Calculated properties

A Cu dopant on an Au site (Cu_Au) in A15 Ta3Au (space group Pm-3n) (1 out of 8) was studied in DFT (r2SCAN), where its substitution energy E_sub equals 0.47 eV.
A Na dopant on a Zn site (Na_Zn) in O1 Zn1 (1 out of 18) was studied in DFT-PBEsol, where its substitution energy E_sub equals 1.42 eV.
Te substituting for S in Cs4SSe (space group R-3m) (1 in 4) was studied in DFT-PBEsol, where its substitution energy E_sub equals 0.24 eV.
Within AM05, a Sb dopant on a Ru site (Sb_Ru) in orthorhombic RuB2 (1 out of 8) (remark: doubtful: it includes the strain energy of another functional's geometry) is found to have a substitution energy E_sub of 6.58 eV.
Zn substituting for Ga in Zr4GaSb (space group P4/mcc) (1 in 4) was studied in PET-OMAD-S (machine-learned potential), where its substitution energy E_sub equals 1.06 eV.
An I dopant on a Se site (I_Se) in rhombohedral S4 Se3 Zn7 (space group R3) (1 out of 6) was studied in r2SCAN+D3(BJ), where its substitution energy E_sub equals 2.55 eV.
A Cd dopant on a Nb site (Cd_Nb) in beta-Nb2C (1 out of 18) was studied in PET-MAD-S 1.6 (machine-learned potential), where its substitution energy E_sub equals 2.95 eV.
A Ni dopant on a Fe site (Ni_Fe) in orthorhombic Al6 Fe1 (space group Cmcm) (1 out of 4) was studied in r2SCAN+rVV10, where its substitution energy E_sub equals -0.08 eV.
Cu substituting for Ag (next to 6 Ag and 6 Pt) in Pt2Ag3 (space group R-3m) (1 in 21) was studied in MACE-MPA-0 (machine-learned potential), where its substitution energy E_sub equals -0.05 eV.
As substituting for O (site 3 of 3) in Sr2SnO4 (space group P42/ncm) (1 in 16) was studied in DFT-PBEsol, where its substitution energy E_sub equals 6.02 eV.
A Sr dopant on an Y site (Sr_Y) in monoclinic C1 P1 Ru2 Y1 (space group C2/c) (1 out of 6) was studied in BEEF-vdW (remark: doubtful: it includes the strain energy of another functional's geometry), where its substitution energy E_sub equals 1.44 eV.
A Rh dopant on an Ir site (Rh_Ir) (13-fold site) in tetragonal Ir3 Si1 (space group I4/mcm) (1 out of 24) was studied in DFT-PBEsol, where its substitution energy E_sub equals -0.16 eV.
Within DFT (r2SCAN), a P dopant on a N site (P_N) (next to 2 Al, 1 Ga and 3 Sc) in monoclinic Al1 Ga3 N6 Sc2 (space group C2/m) (1 out of 18) is found to have a substitution energy E_sub of 4.01 eV.
Within BEEF-vdW, a Co dopant on a Pd site (Co_Pd) in orthorhombic Pd1 Sn5 (space group Fmmm) (1 out of 4) (remark: doubtful: it includes the strain energy of another functional's geometry) is found to have a substitution energy E_sub of 1.28 eV.
Within DFT-PBEsol, a P dopant on an O site (P_O) (site 1 of 3) in monoclinic I1 Na1 O6 Pb2 (space group P2_1/c) (1 out of 24) is found to have a substitution energy E_sub of 4.64 eV.
Within rVV10, a Sr dopant on a Ca site (Sr_Ca) in cubic Ca1 Cu4 In1 (space group F-43m) (1 out of 4) (remark: doubtful: it includes the strain energy of another functional's geometry) is found to have a substitution energy E_sub of 0.53 eV.